At the r2SCAN+rVV10 level, SnIn2CdP4 (I-4, #82) shows a crystal density of 4.79 g/cm3, an energy above the convex hull of competing phases of 7 meV per atom and an energy of cohesion of 3.28 eV/atom.
At the r2SCAN+rVV10 level, HgAg2GeSe3S (Cm, #8) shows a crystal density of 6.30 g/cm3, an energy above the convex hull of competing phases of 24 meV per atom and an energy of cohesion of 3.02 eV/atom.